## amorphous SiO2 with 4.1 OH per nm², reaction O-H* + Mo(NMe2)4 → O-Mo(NMe2)3* + HNMe2 (Mo(NMe2)4 = tetrakis(dimethylamido)molybdenum) at a full inhibitor layer of acetic acid (bound by AcOH + OH* → C2H3O2* + H2O; 3.4 per nm²), less one molecule per cell,, 1.45 nm² cell
r2SCAN+rVV10 results
remark: not checked against measurements; from a constrained structure, not a true saddle; one patch of a glass that a learned potential made; the slab has a lower form
transition-state energy relative to the separated reactants: -0.58 eV
surface reaction barrier starting from the adsorbed state: 0.17 eV